Within r2SCAN+SOC, a barium atom occupying a titanium lattice site in spinel TiS₂ (1 out of 16) (remark: doubtful: it includes the strain energy of another functional's geometry) is found to have a substitution energy of 2.5 eV. N substituting for S (next to 1 Co and 3 Ni) in FeCoNi4S8 (I-4m2) (1 in 16) was studied in r2SCAN+rVV10+SOC (remark: doubtful: it includes the strain energy of another functional's geometry), where its substitution energy equals 2.5 eV. Within GGA-PBEsol, a tin atom occupying a magnesium lattice site in Heusler MgNi₂In (Fm3̄m) (1 out of 8) (remark: doubtful) is found to have a substitution energy of 0.0 eV. Within DFT-LDA, a sulfur atom occupying a carbon lattice site (site 6 of 6) in ordered Ge₁.₅Si₂.₅C₃ (P1) (1 out of 12) (remark: doubtful: it includes the strain energy of another functional's geometry) is found to have a substitution energy of 1.6 eV. An arsenic atom occupying a silicon lattice site in Ta₄SiSe₈ (F4̄3m) (1 out of 4) was studied in optB88-vdW (remark: doubtful: it includes the strain energy of another functional's geometry), where its substitution energy equals -0.1 eV. A bismuth atom occupying a tellurium lattice site (3-fold site) in ordered Sn₀.₅Ge₀.₅Se₀.₇₅Te₀.₂₅ (Pm) (1 out of 4) was studied in r2SCAN+rVV10, where its substitution energy equals 1.3 eV. Within r²SCAN, a germanium atom occupying an aluminum lattice site (next to 4 Al, 2 Ir and 6 Pt) in IrPt₂Al₃ (Fmmm) (1 out of 12) is found to have a substitution energy of 2.2 eV. Within GGA-PBEsol, a gold atom occupying an aluminum lattice site in beta1-Cu₃Al (1 out of 8) (remark: doubtful) is found to have a substitution energy of 0.8 eV.